Crystal & Symmetry & Case & Functional & Remark & Result & observed \\
\hline
hexagonal tantalum disilicide & - & (0001) slab, film 8.7 angstroms in thickness & PBEsol & - & surface energy 2.61 J/m2 & - \\
Al2InO6Sc & P2_1/c & (010) slab, film 7.7 angstroms in thickness & PBE0 & - & electron affinity 3.48 eV & - \\
GeHfO7Y2 & Cm & (010) slab, film 9.3 angstroms in thickness & TPSS & - & electron affinity 1.77 eV & - \\
GaInSe2 & R3m & two-dimensional structure, 4-layer stack & PBE+D3 & doubtful & electron affinity 4.99 eV & - \\
GaInO3 & R-3 & (0001) slab, film 9.4 angstroms in thickness & PBE+D3 & - & calculated smallest direct gap 1.939 eV & bulk GaInO3 (β-Ga2O3 type, C2/m): band gap 3.3 eV (approximate) \\
carbon & - & two-dimensional structure & PBE0 & - & work function 4.30 eV & - \\
C2GePb3 & P3m1 & (11-20) slab, film 5.9 angstroms in thickness & PBEsol & - & work function 3.65 eV & - \\
bcc indium & - & (111) slab, film 7.7 angstroms in thickness & PBE & - & surface energy 0.31 J/m2 & In (I4/mmm): mean surface energy 0.674 J/m² (high temperature, near melting point) \\
delafossite copper indium oxide & - & Sn-on-In substitution, site fraction 1/7 & PBE & - & lattice constant a 3.368 Å; lattice constant c 17.55 Å; mean distance from the doped site to its 6 nearest neighbours 2.145 Å; change in volume per atom 0.951 % & - \\
CuSn & - & (10-10)-oriented film, slab thickness of about 11 Å & LDA & doubtful & density of states within about 0.2 eV of the Fermi level 0.469 states/eV per atom & - \\
AsGa3N2 & Imm2 & (100) slab, film 6.9 angstroms in thickness & LDA & - & ionization potential 5.43 eV & - \\
Sn2SeO3 & R-3m & - & PBEsol & doubtful & hole mass (harmonic mean over directions) 1.288 m_e & - \\
AsO6PbSb & P312 & - & PBEsol & - & calculated band gap 1.92 eV & - \\
Au3Pd & - & (111)-oriented film, ~9 Å thick, outermost Au replaced by Fe & LDA (VWN) & doubtful & density of states within about 0.2 eV of the Fermi level 0.796 states/eV per atom & - \\
BrFN2Ti2 & - & neutral N vacancy (site 2 of 2) in a sheet, supercell of 24 atoms & LDA & doubtful & work function 5.78 eV & - \\
vacancy-ordered double perovskite K2PtBr6 & Fm-3m & (111) surface, 6.1 Å film & r2SCAN+rVV10 & - & calculated smallest direct gap 1.842 eV & - \\
CuS2Zn & P-4m2 & In-on-Zn substitution, 12.5% In doping & PBE & - & lattice constant a 3.770 Å; lattice constant c 5.450 Å; mean distance from the doped site to its 4 nearest neighbours 2.484 Å; change in volume per atom 1.803 % & - \\
BiIn2Te3 & P-3m1 & - & MACE-MPA-0 (machine-learned potential) & - & volume 33.7 Å³/atom & - \\
bismuth oxysulfide & I4/mmm & N-on-O substitution, site fraction 1/10 & PBE & doubtful: it includes the strain energy of another functional's geometry & substitution energy 4.01 eV & - \\
AlNZr2 & P6_3/mmc & - & PBE & - & density of states within about 0.4 eV of the Fermi level 0.381 states/eV per atom & - \\
Hf4S2Se3Te3 & P3m1 & - & PBE & doubtful & density of states within about 0.4 eV of the Fermi level 0.130 states/eV per atom & - \\
BiSbTe3 & P2/m & two-dimensional structure, 1 monolayer & LDA & doubtful: it includes the strain energy of another functional's geometry & cleavage energy 0.39 J/m2 & - \\
Bi3SbTe6 & - & two-dimensional structure & PBEsol+D3 & - & ionization potential 5.33 eV & - \\
WMoSe2Te2 & P-6m2 & neutral W interstitial, 24-atom cell, from the pure elements & PET-OMat-S (machine-learned potential) & doubtful: it includes the strain energy of another functional's geometry & formation energy 4.34 eV & - \\